First-principles data

crystal & case & method & remark & transition level above valence band of 4H-SiC (+1/0) [eV] \\
\hline
interstitial C near the interface of SiO2 on the polar faces of 4H-SiC (model 3) & 4.9 Å into the amorphous SiO2 from interface 1, the Si face, (0001), of 4H-SiC against SiO2, bonded to 1 O + 1 Si at charge +2, bonded to 1 O + 2 Si at charge -1 & HISS & one site in one model; a metastable level in HSE06; includes a wider rearrangement of the stack; the same calculation in HSE06 missed its lab check & 0.57 \\